DFT results

At the transition-state theory on ωB97M-V//PBE0-D3(BJ) level, the gas-phase reaction Pt(Me-amd)2 + H2O → Pt(OH)(Me-amd) + HMe-amd (Me-amd: N,N'-dimethylacetamidinato) (remark: not checked against measurements; the saddle lies below the separated products; the barrier from the reactants' complex may be much higher) shows a log10(k′/s⁻¹), with k′ the pseudo-first-order rate constant at 100 Pa co-reactant and 400 °C of -2.6.